Calculated properties

BiI3, sheet
functional: GGA-PBEsol
electron affinity (EA): 3.74 eV